Calculated properties

When Sc4CoRu2Ga (R-3m) is calculated with DFT-r2SCAN, the Sc 3d PDOS at E_F (states/eV/Sc atom) is 0.43, the Co 3d PDOS at E_F (states/eV/Co atom) is 0.34, the Ru 4d PDOS at E_F (states/eV/Ru atom) is 0.36, the Ga 4s PDOS at E_F (states/eV/Ga atom) is 0.060 and the Ga 4p PDOS at E_F (states/eV/Ga atom) is 0.52.
We ran DFT-r2SCAN on Hf8RhCu3 (P4/mmm) and found that its Hf 5d PDOS at E_F (states/eV/Hf atom) is 0.41, its Rh 4d PDOS at E_F (states/eV/Rh atom) is 0.56 and its Cu 3d PDOS at E_F (states/eV/Cu atom) is 0.064.
We ran DFT-r2SCAN on Mg2NbIn4 (I4/mmm) and found that its Nb 4d PDOS at E_F (states/eV/Nb atom) is 1.21, its In 5s PDOS at E_F (states/eV/In atom) is 0.072 and its In 5p PDOS at E_F (states/eV/In atom) is 0.37.
When Y4PdAg (F-43m) is calculated with DFT-r2SCAN, the Y 4d PDOS at E_F (states/eV/Y atom) is 0.99, the Pd 4d PDOS at E_F (states/eV/Pd atom) is 0.069 and the Ag 4d PDOS at E_F (states/eV/Ag atom) is 0.064.